Relaxed structures from a DFT study of interstitial Be at the 90° Shockley partial in Si (Fd-3m)

They can include metastable forms and reference structures, such as a clean host or a free molecule. Learned potentials proposed many of the starting structures, and made any amorphous part.

The host after the guest has left (Si576), relaxed in r2SCAN:
576
Lattice="18.8433 -18.9121 -0.0004 21.0148 18.9121 -0.0003 0 0 15.3992" pbc="T T T"
Si 16.482 -15.402 0.014
Si 16.411 -13.035 0.006
Si 23.07 -12.995 0.034
Si 18.634 -12.234 0.013
Si 25.244 -12.157 0.041
Si 11.919 -9.872 0.01
Si 25.222 -9.823 0.005
Si 7.476 -6.643 0.042
Si 9.711 -5.79 0.035
Si 28.285 2.703 0.01
Si 32.918 6.633 0.016
Si 26.196 6.705 0.004
Si 26.244 9.078 0.013
Si 15.204 9.808 0.006
Si 28.484 9.876 0.038
Si 21.765 12.202 0.011
Si 17.352 12.973 0.012
Si 23.975 13 0.024
Si 17.264 15.326 0.034
Si 23.884 15.359 0.045
Si 19.426 16.151 0.027
Si 20.986 -16.158 0.051
Si 9.705 -3.373 0.055
Si 31.784 -2.863 0.145
Si 5.076 -2.744 0.075
Si 2.464 0.397 0.092
Si 8.639 2.901 0.124
Si 30.619 3.425 0.121
Si 4.321 3.565 0.075
Si 30.667 5.827 0.069
Si 15.183 12.137 0.057
Si 4.728 -0.391 0.204
Si 9.096 0.623 0.514
Si 31.163 -0.616 0.602
Si 11.359 0.629 1.425
Si 28.967 -0.636 1.621
Si 15.74 -0.405 1.718
Si 13.154 -3.482 1.826
Si 15.455 -2.752 1.837
Si 18.002 0.379 1.804
Si 18.27 2.727 1.848
Si 11.765 2.912 1.792
Si 13.979 3.596 1.822
Si 17.658 -16.163 1.94
Si 13.072 -13.037 1.94
Si 19.765 -13.008 1.943
Si 15.3 -12.229 1.933
Si 15.286 -9.856 1.912
Si 21.936 -9.856 1.924
Si 28.517 -9.79 1.892
Si 17.519 -9.07 1.912
Si 10.812 -9.036 1.943
Si 24.133 -9.047 1.927
Si 30.739 -6.779 1.905
Si 17.559 -6.706 1.884
Si 24.158 -6.707 1.904
Si 10.831 -6.628 1.948
Si 13.089 -5.864 1.875
Si 19.794 -5.913 1.891
Si 26.362 -5.939 1.895
Si 19.902 -3.555 1.867
Si 26.413 -3.608 1.886
Si 28.619 -2.926 1.885
Si 22.137 -2.746 1.881
Si 22.36 -0.393 1.858
Si 24.59 0.419 1.872
Si 38.968 0.388 1.901
Si 24.925 2.763 1.899
Si 20.503 3.534 1.872
Si 27.211 3.53 1.93
Si 34.15 3.501 1.947
Si 14.042 5.936 1.866
Si 20.622 5.89 1.89
Si 27.305 5.899 1.931
Si 16.254 6.682 1.884
Si 22.847 6.7 1.907
Si 9.678 6.805 1.875
Si 16.287 9.022 1.919
Si 22.896 9.061 1.921
Si 11.901 9.816 1.895
Si 18.483 9.829 1.91
Si 25.122 9.861 1.936
Si 18.459 12.182 1.925
Si 25.111 12.228 1.949
Si 20.649 12.994 1.932
Si 20.555 15.352 1.945
Si 19.86 -15.364 1.966
Si 21.965 -12.21 1.953
Si 32.922 -5.985 1.974
Si 6.321 -5.874 1.966
Si 32.867 -3.649 2.044
Si 6.255 -3.504 1.99
Si 34.999 -2.779 1.96
Si 8.477 -2.646 2.012
Si 1.383 -0.406 1.987
Si 34.565 -0.438 1.986
Si 31.92 2.665 2.028
Si 5.426 2.771 2.01
Si 7.555 3.665 2.033
Si 7.498 5.997 1.973
Si 29.568 6.653 1.986
Si 29.598 9.051 1.965
Si 22.745 16.152 1.966
Si 5.806 0.425 2.154
Si 8.086 -0.308 2.365
Si 32.301 0.329 2.388
Si 12.371 -0.308 3.424
Si 28.058 0.324 3.622
Si 14.661 0.399 3.613
Si 12.031 -2.651 3.74
Si 19.076 -0.412 3.747
Si 25.762 -0.394 3.723
Si 14.982 2.744 3.74
Si 10.762 3.765 3.742
Si 18.637 -9.848 3.843
Si 14.168 -9.059 3.837
Si 20.853 -9.053 3.847
Si 27.424 -9.039 3.823
Si 14.201 -6.677 3.806
Si 20.892 -6.695 3.822
Si 27.437 -6.718 3.824
Si 29.657 -6.034 3.829
Si 16.457 -5.913 3.805
Si 23.109 -5.888 3.829
Si 29.668 -3.728 3.824
Si 16.558 -3.55 3.771
Si 23.216 -3.532 3.81
Si 18.821 -2.764 3.79
Si 25.44 -2.739 3.811
Si 21.328 0.397 3.792
Si 35.781 0.411 3.791
Si 21.586 2.749 3.8
Si 28.382 2.677 3.81
Si 17.205 3.523 3.772
Si 23.837 3.553 3.822
Si 17.316 5.876 3.805
Si 23.952 5.915 3.833
Si 10.77 6.072 3.79
Si 19.531 6.677 3.811
Si 12.988 6.752 3.797
Si 19.578 9.031 3.827
Si 12.996 9.076 3.827
Si 15.204 9.82 3.842
Si 21.785 9.845 3.842
Si 17.366 12.973 3.848
Si 20.988 -16.153 3.9
Si 16.548 -15.355 3.876
Si 16.45 -12.996 3.861
Si 23.072 -12.991 3.885
Si 18.665 -12.208 3.868
Si 25.247 -12.154 3.892
Si 11.928 -9.858 3.866
Si 25.226 -9.819 3.857
Si 7.475 -6.64 3.888
Si 9.711 -5.789 3.884
Si 9.703 -3.372 3.904
Si 5.08 -2.739 3.92
Si 38.008 -0.404 3.866
Si 2.48 0.403 3.925
Si 35.354 2.753 3.868
Si 30.722 3.383 3.941
Si 4.324 3.568 3.925
Si 30.707 5.803 3.905
Si 26.199 6.702 3.85
Si 32.944 6.653 3.873
Si 26.245 9.077 3.861
Si 28.484 9.88 3.881
Si 15.189 12.151 3.877
Si 21.767 12.204 3.853
Si 23.976 13.005 3.871
Si 17.287 15.324 3.857
Si 23.889 15.363 3.888
Si 19.454 16.147 3.871
Si 31.811 -2.886 4.003
Si 4.738 -0.386 4.044
Si 8.635 2.904 3.973
Si 9.086 0.625 4.362
Si 31.402 -0.61 4.47
Si 11.351 0.629 5.273
Si 29.158 -0.571 5.465
Si 15.734 -0.405 5.567
Si 11.761 2.911 5.641
Si 28.524 -9.779 5.748
Si 17.569 -6.697 5.737
Si 13.088 -5.862 5.726
Si 19.804 -5.905 5.744
Si 26.48 -3.563 5.74
Si 13.152 -3.481 5.677
Si 19.919 -3.546 5.72
Si 15.452 -2.752 5.687
Si 28.698 -2.85 5.737
Si 22.161 -2.738 5.735
Si 22.461 -0.392 5.698
Si 34.84 -0.412 5.739
Si 17.993 0.382 5.652
Si 24.75 0.398 5.696
Si 18.268 2.731 5.697
Si 24.963 2.753 5.73
Si 20.501 3.539 5.718
Si 27.252 3.499 5.733
Si 13.975 3.596 5.671
Si 14.04 5.936 5.715
Si 20.62 5.895 5.736
Si 16.251 6.686 5.73
Si 9.68 6.814 5.729
Si 18.489 9.815 5.75
Si 17.687 -16.15 5.81
Si 19.883 -15.35 5.827
Si 13.099 -13.019 5.797
Si 19.781 -12.994 5.801
Si 15.322 -12.213 5.787
Si 21.98 -12.195 5.808
Si 15.298 -9.843 5.766
Si 21.952 -9.84 5.778
Si 17.529 -9.059 5.765
Si 10.812 -9.03 5.794
Si 24.15 -9.026 5.78
Si 24.187 -6.682 5.758
Si 30.751 -6.744 5.772
Si 10.83 -6.624 5.799
Si 32.956 -6.005 5.815
Si 6.32 -5.872 5.813
Si 26.396 -5.901 5.75
Si 6.253 -3.502 5.84
Si 35.062 -2.786 5.782
Si 39.095 0.413 5.781
Si 34.199 3.522 5.812
Si 27.322 5.879 5.76
Si 7.502 6.003 5.825
Si 22.846 6.702 5.752
Si 29.576 6.655 5.804
Si 16.286 9.026 5.759
Si 22.895 9.063 5.767
Si 29.6 9.053 5.8
Si 11.903 9.843 5.756
Si 25.121 9.863 5.781
Si 18.474 12.16 5.754
Si 25.11 12.23 5.796
Si 20.661 12.986 5.779
Si 20.577 15.341 5.788
Si 22.763 16.151 5.816
Si 32.936 -3.682 5.877
Si 8.474 -2.645 5.861
Si 1.464 -0.398 5.855
Si 31.988 2.668 5.89
Si 5.426 2.775 5.863
Si 7.555 3.67 5.886
Si 5.802 0.427 6.007
Si 8.082 -0.307 6.215
Si 32.653 0.368 6.163
Si 12.364 -0.307 7.273
Si 14.656 0.399 7.461
Si 16.558 -3.549 7.619
Si 18.821 -2.761 7.634
Si 12.027 -2.651 7.591
Si 19.088 -0.411 7.576
Si 25.893 -0.39 7.604
Si 28.259 0.341 7.552
Si 21.347 0.398 7.602
Si 35.912 0.38 7.633
Si 14.981 2.743 7.587
Si 21.595 2.751 7.636
Si 17.204 3.528 7.62
Si 23.849 3.55 7.648
Si 10.761 3.763 7.592
Si 10.77 6.069 7.64
Si 12.988 6.75 7.646
Si 16.541 -15.367 7.742
Si 16.447 -13.006 7.719
Si 23.085 -12.978 7.739
Si 18.663 -12.21 7.723
Si 25.26 -12.133 7.745
Si 11.928 -9.855 7.717
Si 18.64 -9.849 7.695
Si 25.248 -9.791 7.709
Si 14.166 -9.059 7.687
Si 20.858 -9.048 7.699
Si 27.449 -8.995 7.676
Si 14.201 -6.677 7.656
Si 20.903 -6.689 7.673
Si 27.485 -6.659 7.68
Si 7.473 -6.64 7.734
Si 16.456 -5.912 7.655
Si 23.123 -5.877 7.68
Si 29.703 -5.913 7.694
Si 9.708 -5.787 7.734
Si 29.764 -3.564 7.707
Si 23.246 -3.52 7.661
Si 25.484 -2.722 7.668
Si 38.109 -0.411 7.714
Si 28.386 2.706 7.653
Si 35.352 2.706 7.74
Si 30.688 3.434 7.747
Si 30.7 5.835 7.727
Si 17.314 5.882 7.653
Si 23.955 5.913 7.67
Si 19.531 6.679 7.661
Si 26.203 6.695 7.679
Si 32.94 6.657 7.717
Si 19.578 9.032 7.678
Si 12.998 9.074 7.675
Si 26.246 9.073 7.7
Si 15.21 9.807 7.692
Si 21.787 9.842 7.693
Si 28.483 9.878 7.72
Si 15.204 12.133 7.729
Si 21.769 12.199 7.706
Si 17.391 12.929 7.679
Si 23.978 13.001 7.724
Si 17.335 15.263 7.666
Si 23.89 15.359 7.745
Si 19.484 16.134 7.715
Si 21.001 -16.147 7.762
Si 9.699 -3.371 7.755
Si 31.981 -2.855 7.846
Si 5.081 -2.741 7.776
Si 2.506 0.409 7.809
Si 8.633 2.903 7.824
Si 4.335 3.578 7.781
Si 4.753 -0.386 7.912
Si 9.079 0.623 8.216
Si 32.572 -0.615 8.314
Si 11.347 0.627 9.125
Si 34.749 -0.64 9.352
Si 15.739 -0.404 9.408
Si 13.151 -3.48 9.525
Si 15.451 -2.751 9.534
Si 22.437 -0.391 9.518
Si 18 0.383 9.485
Si 24.71 0.405 9.504
Si 18.273 2.732 9.54
Si 11.761 2.909 9.49
Si 13.976 3.592 9.519
Si 15.27 -12.265 9.635
Si 15.272 -9.879 9.615
Si 21.959 -9.834 9.628
Si 28.523 -9.781 9.595
Si 17.509 -9.082 9.614
Si 10.808 -9.03 9.642
Si 24.159 -9.011 9.63
Si 17.557 -6.713 9.584
Si 24.205 -6.662 9.608
Si 30.748 -6.746 9.617
Si 10.828 -6.624 9.648
Si 13.086 -5.862 9.575
Si 19.794 -5.914 9.589
Si 26.419 -5.863 9.604
Si 19.912 -3.553 9.562
Si 26.528 -3.513 9.604
Si 35.135 -2.93 9.611
Si 22.154 -2.74 9.572
Si 28.756 -2.746 9.64
Si 29.134 -0.407 9.647
Si 24.947 2.758 9.57
Si 34.07 3.4 9.65
Si 20.507 3.539 9.56
Si 27.227 3.52 9.573
Si 34.047 5.81 9.639
Si 14.042 5.931 9.562
Si 20.622 5.896 9.585
Si 27.31 5.893 9.602
Si 16.253 6.686 9.584
Si 22.851 6.698 9.597
Si 29.564 6.667 9.642
Si 9.68 6.812 9.577
Si 16.286 9.027 9.618
Si 22.896 9.06 9.617
Si 29.594 9.06 9.644
Si 11.899 9.84 9.599
Si 18.49 9.813 9.606
Si 25.124 9.855 9.629
Si 18.475 12.157 9.616
Si 25.11 12.224 9.648
Si 20.662 12.979 9.635
Si 20.573 15.332 9.648
Si 17.684 -16.16 9.668
Si 19.88 -15.352 9.683
Si 19.781 -12.996 9.653
Si 21.981 -12.191 9.659
Si 32.961 -6.053 9.677
Si 6.32 -5.878 9.665
Si 32.978 -3.746 9.744
Si 6.251 -3.507 9.695
Si 8.472 -2.646 9.715
Si 1.461 -0.403 9.73
Si 39.09 0.403 9.667
Si 31.744 2.664 9.742
Si 5.43 2.774 9.718
Si 7.558 3.669 9.738
Si 7.503 6.002 9.675
Si 22.759 16.146 9.674
Si 5.801 0.425 9.876
Si 8.081 -0.309 10.075
Si 31.402 0.33 10.071
Si 12.371 -0.307 11.121
Si 14.664 0.398 11.307
Si 12.029 -2.65 11.44
Si 19.077 -0.412 11.415
Si 35.643 0.306 11.363
Si 21.33 0.399 11.436
Si 14.986 2.743 11.436
Si 10.764 3.761 11.441
Si 18.623 -9.867 11.542
Si 14.156 -9.069 11.535
Si 20.843 -9.062 11.545
Si 27.441 -9.007 11.523
Si 14.197 -6.684 11.503
Si 20.888 -6.702 11.518
Si 27.472 -6.674 11.529
Si 16.45 -5.918 11.502
Si 23.105 -5.887 11.524
Si 29.689 -5.947 11.544
Si 16.554 -3.553 11.464
Si 23.217 -3.533 11.504
Si 18.816 -2.764 11.477
Si 25.441 -2.729 11.513
Si 25.678 -0.379 11.479
Si 37.928 -0.427 11.509
Si 27.915 0.41 11.462
Si 28.282 2.749 11.538
Si 21.591 2.75 11.484
Si 17.21 3.525 11.468
Si 23.844 3.551 11.499
Si 17.318 5.88 11.504
Si 23.954 5.913 11.522
Si 10.771 6.066 11.487
Si 12.99 6.742 11.49
Si 19.533 6.68 11.514
Si 26.203 6.693 11.536
Si 19.576 9.036 11.537
Si 12.999 9.064 11.516
Si 21.787 9.84 11.546
Si 20.998 -16.153 11.614
Si 16.483 -15.403 11.577
Si 16.414 -13.038 11.562
Si 23.081 -12.983 11.589
Si 18.636 -12.231 11.568
Si 25.255 -12.139 11.594
Si 11.92 -9.868 11.562
Si 25.242 -9.799 11.558
Si 7.475 -6.646 11.587
Si 9.708 -5.789 11.585
Si 29.746 -3.607 11.568
Si 9.701 -3.372 11.605
Si 5.075 -2.745 11.631
Si 35.274 2.659 11.556
Si 30.58 3.498 11.622
Si 4.331 3.574 11.632
Si 30.653 5.873 11.594
Si 32.912 6.638 11.563
Si 26.245 9.07 11.554
Si 15.207 9.804 11.556
Si 28.484 9.871 11.576
Si 15.195 12.129 11.608
Si 21.765 12.199 11.565
Si 17.385 12.914 11.552
Si 23.976 12.998 11.577
Si 17.329 15.242 11.564
Si 23.883 15.356 11.602
Si 19.463 16.135 11.568
Si 31.951 -2.898 11.683
Si 2.48 0.401 11.685
Si 8.638 2.9 11.674
Si 4.738 -0.391 11.778
Si 32.317 -0.624 12.144
Si 9.091 0.622 12.066
Si 11.357 0.627 12.974
Si 34.545 -0.596 13.197
Si 15.742 -0.405 13.259
Si 18.004 0.381 13.336
Si 11.765 2.91 13.34
Si 28.519 -9.792 13.441
Si 17.548 -6.722 13.432
Si 13.087 -5.864 13.423
Si 19.784 -5.922 13.437
Si 26.389 -5.888 13.447
Si 19.896 -3.561 13.41
Si 13.153 -3.481 13.374
Si 26.479 -3.541 13.442
Si 15.454 -2.752 13.383
Si 22.13 -2.748 13.42
Si 22.355 -0.393 13.384
Si 28.861 -0.414 13.416
Si 24.584 0.42 13.388
Si 18.274 2.729 13.391
Si 24.914 2.765 13.442
Si 20.508 3.536 13.413
Si 13.98 3.592 13.369
Si 14.044 5.932 13.412
Si 20.623 5.893 13.437
Si 16.255 6.681 13.436
Si 9.678 6.803 13.424
Si 11.901 9.811 13.441
Si 17.648 -16.173 13.499
Si 19.854 -15.367 13.521
Si 19.763 -13.01 13.496
Si 15.25 -12.282 13.48
Si 21.966 -12.204 13.504
Si 15.261 -9.893 13.461
Si 21.944 -9.848 13.474
Si 17.499 -9.092 13.461
Si 10.807 -9.034 13.492
Si 24.144 -9.028 13.477
Si 30.743 -6.785 13.455
Si 24.18 -6.68 13.453
Si 10.829 -6.627 13.497
Si 32.933 -6.027 13.546
Si 6.322 -5.881 13.517
Si 6.254 -3.51 13.544
Si 35.054 -2.875 13.461
Si 28.693 -2.78 13.473
Si 38.925 0.373 13.496
Si 34.019 3.365 13.486
Si 27.193 3.536 13.475
Si 34.022 5.786 13.481
Si 27.296 5.904 13.478
Si 7.501 5.997 13.523
Si 22.852 6.696 13.451
Si 29.554 6.667 13.529
Si 16.287 9.021 13.475
Si 22.897 9.058 13.47
Si 29.59 9.059 13.512
Si 18.486 9.82 13.47
Si 25.124 9.854 13.482
Si 18.462 12.168 13.493
Si 25.111 12.222 13.499
Si 20.649 12.989 13.489
Si 20.552 15.346 13.507
Si 22.741 16.149 13.527
Si 32.905 -3.706 13.627
Si 8.475 -2.648 13.564
Si 1.357 -0.411 13.57
Si 31.665 2.647 13.565
Si 5.431 2.77 13.565
Si 7.558 3.665 13.585
Si 5.812 0.425 13.721
Si 31.053 0.343 13.83
Si 8.09 -0.31 13.923
Si 12.377 -0.307 14.972
Si 14.67 0.398 15.161
Si 16.553 -3.554 15.317
Si 18.815 -2.767 15.333
Si 12.033 -2.651 15.29
Si 19.062 -0.414 15.282
Si 25.577 -0.394 15.332
Si 35.429 0.311 15.296
Si 21.305 0.4 15.317
Si 27.784 0.375 15.304
Si 14.986 2.744 15.288
Si 21.581 2.75 15.346
Si 17.211 3.521 15.32
Si 10.765 3.762 15.291
Si 10.771 6.067 15.338
Si 12.99 6.741 15.342
Si 18.619 -9.87 15.389
Si 14.157 -9.07 15.383
Si 20.837 -9.068 15.393
Si 27.419 -9.044 15.369
Si 14.196 -6.685 15.352
Si 20.877 -6.709 15.367
Si 27.428 -6.724 15.369
Si 29.646 -6.045 15.37
Si 16.451 -5.918 15.352
Si 23.091 -5.9 15.373
Si 29.659 -3.738 15.379
Si 23.191 -3.546 15.352
Si 25.406 -2.749 15.358
Si 37.792 -0.428 15.394
Si 35.265 2.689 15.396
Si 23.83 3.557 15.37
Si 17.319 5.874 15.356
Si 23.95 5.918 15.382
Si 19.534 6.676 15.366
Si 19.578 9.031 15.389
Si 12.998 9.062 15.369
Si 21.786 9.842 15.395
